First-principles data

r²SCAN gives oxygen-vacancy–chlorine complex near the interface of an amorphous HfO2 film on amorphous SiO2 (1.2 Å into the amorphous HfO2 from interface 1) (remark: one site in one model; a nearby site is lower; a lower state of another sort isn't counted; a lower structure may be missing; includes a wider rearrangement of the stack; not checked against measurements) a passivation energy with respect to molecular Cl2 for E_F at midgap of amorphous HfO2 (exothermic < 0) of -2.92 eV and a passivation energy relative to HCl less 1/2 H2, E_F at midgap of amorphous HfO2 (negative if exothermic) of -1.95 eV. HSE06 gives an N vacancy plus Cl close to the interface between SiO2 and a polar face of GaN (1.3 Å into the GaN from interface 1, the Ga face, (0001), of GaN against SiO2) (remark: one site in one model; the defect moves or rebonds away from this site; includes a wider rearrangement of the stack; a lower state of another sort isn't counted; its rebonding leaves an atom further out short of a bond; not checked against measurements) an E_pass (vs. Cl2 molecules, E_F at GaN midgap, exothermic if negative) of -0.82 eV and an energy of passivation by HCl with release of 1/2 H2 (exothermic if negative), Fermi level at mid-gap of GaN of 0.16 eV. HISS gives a Si dangling bond (backed by two Si and one Ge, a centre of the Pb family) with added Cl near the interface of SiO2 on Si0.5Ge0.5(001) strained to the silicon lattice (0.9 Å into the Si0.5Ge0.5 from interface 1) (remark: one site in one model; the site was built around H, so may be tight; a lower structure may be missing; not checked against measurements) an E_pass (vs. Cl2 molecules, E_F at Si0.5Ge0.5 midgap, exothermic if negative) of -2.65 eV and an energy of passivation by HCl with release of 1/2 H2 (exothermic if negative), Fermi level at mid-gap of Si0.5Ge0.5 of -1.64 eV. HSE06 gives a Si dangling bond (backed by three Si, a centre of the Pb family) with added Cl near the interface of SiO2 on Si0.75Ge0.25(110) strained to the silicon lattice (0.8 Å into the Si0.75Ge0.25 from interface 2) (remark: one site in one model; the site was built around H, so may be tight; a lower structure may be missing; not checked against measurements) an E_pass (vs. Cl2 molecules, E_F at Si0.75Ge0.25 midgap, exothermic if negative) of -1.60 eV and an energy of passivation by HCl with release of 1/2 H2 (exothermic if negative), Fermi level at mid-gap of Si0.75Ge0.25 of -0.62 eV.